DFT results

Calculations on InScSi2O7 [#5] with PBE yield a θD^el of 579.3 K.